Simulation summary

| formula | symmetry | case | experiment | functional | remark | result |
|---|---|---|---|---|---|---|
| HfZrO4 | Pc | N on O's site, on the O site with 2 Hf + 1 Zr neighbours at a mean 2.11 Å, net spin 1 μB at charge +2 and 0 μB at charge +1, in a metastable form at charge +1 | - | r2SCAN | this method missed its lab check | (2+/+) CTL above the VBM 1.36 eV; (2+/+) CTL below the CBM 3.10 eV |
| indium gallium zinc oxide (InGaZnO4) | P2/m, No. 10 | Ga on the Zn site next to an In vacancy, with its cations ordered, on the In site with 6 O neighbours at a mean 2.19 Å, net spin 2 μB at charge 0 and 1 μB at charge -1 | - | DD-r2SCAN | one charge is never the lowest (negative U); the same atoms are lower as another defect | (0/-) CTL above the VBM 1.44 eV; (0/-) CTL below the CBM 2.64 eV |
| tetragonal hafnium(IV) oxide | - | In substituting for Hf | - | r2SCAN with HSE06 band edges | the host's gap may be too narrow; the carriers probably lie mostly on the host's atoms; set by a bond between the host's own atoms, which hardly bind the guest; this method missed its lab check | (+/-) CTL above the VBM 1.37 eV; (+/-) CTL below the CBM 5.00 eV |
| silicon carbodiimide nitride (Si2CN4) | Aea2, No. 41 | Pt substituting for Si | - | DD-RSH-CAM | not converged with the cell's size; spin-orbit coupling matters here, and is left out; less sure for a partly filled d or f shell; a charge may not be stable; the carriers may be the host's own | (2+/+) CTL above the VBM 0.26 eV; (2+/+) CTL below the CBM 7.19 eV |
| alpha-quartz silicon(IV) oxide | - | Al substituting for Si next to an O vacancy, net spin 0 μB at charge +1 and 1 μB at charge 0, in a metastable form at charge 0 | - | HISS | one charge is never the lowest (negative U); this method missed its lab check | (+/0) CTL above the VBM 6.59 eV; (+/0) CTL below the CBM 2.39 eV |
| Al2SbAs | P-4m2, No. 115 | Nb substituting for Al, an ordered alloy | - | r2SCAN+rVV10 with HSE06 band edges | spin-orbit coupling matters here, and is left out; less sure for a partly filled d or f shell | (+/0) CTL above the VBM 0.43 eV; (+/0) CTL below the CBM 0.90 eV |
| diamond cubic elemental silicon | - | substitutional As dopant next to a substitutional Zn dopant, net spin 1 μB at charge 0 and 0 μB at charge -1 | - | r2SCAN | less sure for a partly filled level; depends on the cell's size; this method missed its lab check | (0/-) CTL above the VBM 0.18 eV; (0/-) CTL below the CBM 0.59 eV |
| 4H-carborundum | - | Al substituting for Si next to Cl substituting for C, in its lowest form at each charge | - | r2SCAN | its two charges lie on unlike sites or axes; not checked against measurements | (2+/+) CTL above the VBM 1.64 eV; pressure coefficient of the (+2/+1) transition level relative to the valence band maximum 7 meV/GPa; pressure derivative of the (+2/+1) level depth below the conduction-band minimum -5 meV/GPa |
| α-aluminum(III) oxide | R-3c, No. 167 | Na substituting for Al | - | HSE06 | the host's gap may be too narrow | (0/-) CTL above the VBM 1.21 eV |
| monoclinic zirconium(IV) oxide | P2_1/c, No. 14 | Ni substituting for Zr, net spin 2 μB at charge +2 and 1 μB at charge +1, in a metastable form at charge +2 | - | DD-r2SCAN | the same atoms are lower as another defect; the host itself traps this carrier about as well | (2+/+) CTL above the VBM 0.67 eV; (2+/+) CTL below the CBM 5.34 eV |
| wurtzite GaN | P63mc | Cd on Ga's site next to a vacancy of Ga, net spin 0 μB at charge 0 and 1 μB at charge -1, in a metastable form at charge -1 | - | r2SCAN | the same atoms are lower as another defect; this method missed its lab check | (0/-) CTL above the VBM 1.25 eV; (0/-) CTL below the CBM 1.11 eV |
| rhombohedral barium metatitanate | - | W at an interstitial site | - | HSE06 | a lower state may be missing; spin-orbit coupling matters here, and is left out; less sure for a partly filled d or f shell; the host's gap is unsure; the guest may have taken a host atom's site; a less sure level; this method missed its lab check | (3+/2+) CTL above the VBM 3.22 eV; (3+/2+) CTL below the CBM 0.94 eV |
| rutile germanium(IV) oxide | P4_2/mnm, No. 136 | Gd substituting for Ge | - | DD-RSH-CAM | the host's gap may be too wide; this method missed its lab check; 4f levels left out | (+/0) CTL above the VBM 1.34 eV; (+/0) CTL below the CBM 3.85 eV; (0/-) CTL above the VBM 1.59 eV; (0/-) CTL below the CBM 3.60 eV |
| single Ir atom inserted into an amorphous SiCN:H network with 21 at.% H | - | mean over cells' lowest sites | - | PBEsol on r2SCAN geometries | not checked against measurements; the glass is a bond-switching model; the guest binds to a flaw of the glass in some cells; a charge between them is left out, as it didn't stay on the guest | (+/-) CTL above the VBM 1.66 eV |
| monoclinic gallium sesquioxide | - | Hf substituting for Ga next to a Ga vacancy, on the Ga site with 4 O neighbours at a mean 1.84 Å and the Ga site with 4 O neighbours at a mean 1.84 Å, net spin 1 μB at charge -1 and 0 μB at charge -2, in a metastable form at charge -1 | - | HSE06 | it has rearranged away from the named sites; one charge is never the lowest (negative U) | (-/2-) CTL above the VBM 1.49 eV; (-/2-) CTL below the CBM 2.72 eV |
| zircon-type hafnium(IV) silicate | - | Au substituting for Si | - | DD-RSH-CAM | spin-orbit coupling matters here, and is left out; less sure for a partly filled d or f shell | (2-/3-) CTL above the VBM 5.40 eV; (2-/3-) CTL below the CBM 3.49 eV |
| zinc-blende InP | F-43m | interstitial In, net spin 1 μB at charge +2 and 0 μB at charge +1 | - | r2SCAN | this method missed its lab check | (2+/+) CTL above the VBM 0.61 eV; (2+/+) CTL below the CBM 0.42 eV |
| GaAlSb2 | P-4m2, No. 115 | P substituting for Ga, an ordered alloy | - | r2SCAN+rVV10 with HSE06 band edges | spin-orbit coupling matters here, and is left out | (+/0) CTL above the VBM 0.61 eV; (+/0) CTL below the CBM 0.49 eV |
| 3C-gallium monophosphide | - | Cd substituting for Ga next to Zn substituting for Ga, in its lowest form at each charge | - | r2SCAN | the pair may not be bound; not checked against measurements | (-/2-) CTL above the VBM 0.39 eV; pressure coefficient of the (-1/-2) transition level relative to the valence band maximum 4 meV/GPa; pressure derivative of the (-1/-2) level depth below the conduction-band minimum -23 meV/GPa |
| ScAl7N8 | Cm, No. 8 | K substituting for Al, an ordered alloy, on the 2a site with 4 N neighbours at a mean 1.91 Å | - | DD-RSH-CAM | - | (2+/+) CTL above the VBM 1.01 eV; (2+/+) CTL below the CBM 4.99 eV; (+/0) CTL above the VBM 1.71 eV; (+/0) CTL below the CBM 4.30 eV |
| YAG (Y3Al5O12) | Ia-3d | interstitial Fe | - | DD-RSH-CAM | a lower state may be missing; less sure for a partly filled d or f shell; the host's gap may be too wide; this method missed its lab check | (3+/2+) CTL above the VBM 3.45 eV; (3+/2+) CTL below the CBM 4.63 eV; (2+/+) CTL above the VBM 6.65 eV; (2+/+) CTL below the CBM 1.43 eV; (+/0) CTL above the VBM 7.34 eV; (+/0) CTL below the CBM 0.74 eV |
| diamond-cubic germanium | - | substitutional Pd dopant, net spin 0 μB at charge 0 and 1 μB at charge -1 | - | r2SCAN | the spin is unsure; this method missed its lab check | (0/-) CTL above the VBM 0.34 eV; (0/-) CTL below the CBM 0.10 eV |
| rock-salt magnesium monoxide | - | B substituting for Mg next to Ti substituting for Mg, in its lowest form at each charge | - | HSE06 | not checked against measurements | (3+/2+) CTL above the VBM 3.03 eV |
| zinc telluride (ZnTe) | F-43m, No. 216 | Cu substituting for Zn, in its lowest form at each charge | ZnTe (F-43m): defect level above the valence band = 0.15 eV (for Cu, acceptor, Cu on Zn site) | DD-r2SCAN | not checked against measurements | (0/-) CTL above the VBM 0.33 eV; pressure coefficient of the (0/-1) transition level relative to the valence band maximum -10 meV/GPa; pressure derivative of the (0/-1) level depth below the conduction-band minimum 116 meV/GPa |
| zircon (ZrSiO4) | - | O vacancy, net spin 1 μB at charge +1 and 0 μB at charge 0 | - | HSE06 | one charge is never the lowest (negative U) | (+/0) CTL above the VBM 3.04 eV; (+/0) CTL below the CBM 3.42 eV |
| InAl3As4 | P-43m, No. 215 | Fe substituting for Al, an ordered alloy | - | DD-RSH-CAM | less sure for a partly filled d or f shell; this method missed its lab check | (0/-) CTL above the VBM 0.66 eV; (0/-) CTL below the CBM 1.60 eV |
| Al4Sb3As | P-43m | La on Al's site, an ordered alloy | - | r2SCAN+rVV10 with HSE06 band edges | not converged with the cell's size; spin-orbit coupling matters here, and is left out; less sure for a partly filled d or f shell; a charge may not be stable | (+/0) CTL above the VBM 0.05 eV; (+/0) CTL below the CBM 1.37 eV |
| Ge4Se3S | P-1, No. 2 | Ru at an interstitial site, an ordered alloy | - | r2SCAN+rVV10 with HSE06 band edges | a lower state may be missing; less sure for a partly filled d or f shell; a charge may not be stable | (-/2-) CTL above the VBM 0.83 eV; (-/2-) CTL below the CBM 0.63 eV |
| MgZn7Se8 | F-43m | Zr on Zn's site, an ordered alloy, on the 4b site with 4 Se neighbours at a mean 2.47 Å | - | HSE06 | less sure for a partly filled d or f shell; the host's gap may be too narrow | (2+/+) CTL above the VBM 1.32 eV; (2+/+) CTL below the CBM 1.18 eV; (+/0) CTL above the VBM 2.27 eV; (+/0) CTL below the CBM 0.23 eV |
| anatase (titanium(IV) oxide) | - | Cr substituting for Ti, net spin 2 μB at charge +2 and 1 μB at charge +1 | - | DD-r2SCAN | the same atoms are lower as another defect; the spin is unsure; the host itself traps this carrier about as well | (2+/+) CTL above the VBM 0.92 eV; (2+/+) CTL below the CBM 3.05 eV |
| Zn4SeS3 | P-43m, No. 215 | Ni substituting for Zn, an ordered alloy | - | r2SCAN with HSE06 band edges | less sure for a partly filled d or f shell; the host's gap may be too narrow; this method missed its lab check | (+/0) CTL above the VBM 0.42 eV; (+/0) CTL below the CBM 2.61 eV; (0/-) CTL above the VBM 2.10 eV; (0/-) CTL below the CBM 0.93 eV |
| stibnite diantimony trisulfide | - | Pb substituting for Sb, on the 4c site with 6 S neighbours at a mean 2.84 Å | - | DD-RSH-CAM | spin-orbit coupling matters here, and is left out; this method missed its lab check | (+/-) CTL above the VBM 0.44 eV; (+/-) CTL below the CBM 1.37 eV |